{"formula": "Ti₅Ta₃N₄", "sg": "P4mm", "case": "O atom occupying a N lattice site (ON) (site 4 of 4), sublattice concentration 1/16", "xc": "HSE06", "density of states within about 0.4 eV of the Fermi level [states/eV per atom]": 0.448}
{"formula": "Sc2Si3", "sg": "Fdd2", "case": "Lu substituting for Sc, 1 in 12", "xc": "HSE06", "density of states within about 0.4 eV of the Fermi level [states/eV per atom]": 0.288}
{"formula": "Rh₇Co₂", "sg": "P3̄1m", "case": "neutral Rh vacancy defect (VRh) (next to 2 Co and 10 Rh), 27-atom host supercell", "xc": "r²SCAN", "remark": "not the ground state", "density of states within about 0.4 eV of the Fermi level [states/eV per atom]": 1.227, "spin polarisation near the Fermi level [%]": -10.57, "net spin moment of the cell [μB]": 25.44, "largest spin moment on one atom [μB]": 2.288}
{"formula": "Ir2Si", "sg": "Pnma", "case": "bismuth on the iridium site (site 1 of 2), 1 in 16", "xc": "optB88-vdW", "density of states within about 0.4 eV of the Fermi level [states/eV per atom]": 0.532}
{"formula": "PdAuSn₄", "sg": "P4/mmm", "case": "Sb atom occupying a Sn lattice site (SbSn), sublattice concentration 1/16", "xc": "PBEsol", "density of states within about 0.4 eV of the Fermi level [states/eV per atom]": 0.452}
{"formula": "Y₃PdAl₅", "sg": "P31m", "case": "neutral Al vacancy defect (VAl) (6-fold site), 27-atom host supercell", "xc": "vdW-DF2", "density of states within about 0.4 eV of the Fermi level [states/eV per atom]": 0.441}
{"formula": "half-Heusler ZrNiBi", "case": "Fe atom occupying a Ni lattice site (FeNi), sublattice concentration 1/8", "xc": "PBEsol", "density of states within about 0.4 eV of the Fermi level [states/eV per atom]": 0.586}
{"formula": "BaAuAl₆", "sg": "P4/mmm", "xc": "SCAN+rVV10", "density of states within about 0.4 eV of the Fermi level [states/eV per atom]": 0.248}
{"formula": "NiAgS₄", "sg": "P2/c", "case": "neutral S vacancy defect (VS) (site 2 of 2), 24-atom host supercell", "xc": "r²SCAN", "density of states within about 0.4 eV of the Fermi level [states/eV per atom]": 0.453}
{"formula": "WPt", "sg": "Amm2", "xc": "BEEF-vdW", "density of states within about 0.4 eV of the Fermi level [states/eV per atom]": 0.611}
{"formula": "CoPt3", "sg": "Pm-3m", "measured": "ordered moment = 1.64 μB (L1_2 ordered, for Co, bulk, chemically ordered, polarized neutron scattering)", "xc": "PBEsol", "density of states within about 0.4 eV of the Fermi level [states/eV per atom]": 1.325, "spin polarisation near the Fermi level [%]": -42.07, "largest spin moment on one atom [μB]": 1.943}
{"formula": "Ag₃Al₅", "sg": "P2/m", "xc": "r2SCAN+rVV10", "density of states within about 0.4 eV of the Fermi level [states/eV per atom]": 0.291}
{"formula": "La₆As₂P₃S", "sg": "C2/m", "case": "neutral As vacancy defect (VAs), 36-atom host supercell", "xc": "HSE06", "density of states within about 0.4 eV of the Fermi level [states/eV per atom]": 0.283}
{"formula": "MoRu₆Al₅", "sg": "Immm", "case": "Ir atom occupying a Ru lattice site (IrRu) (next to 7 Al and 1 Mo), sublattice concentration 1/12", "xc": "HSE06", "density of states within about 0.4 eV of the Fermi level [states/eV per atom]": 0.241}
{"formula": "WPd7", "sg": "I4/mmm", "case": "Cu substituting for Pd (next to 8 Pd and 4 W), 3.57% Cu", "xc": "r²SCAN", "density of states within about 0.4 eV of the Fermi level [states/eV per atom]": 0.769}
{"formula": "ZrTaV₄", "sg": "F4̄3m", "xc": "PBEsol", "density of states within about 0.4 eV of the Fermi level [states/eV per atom]": 1.519}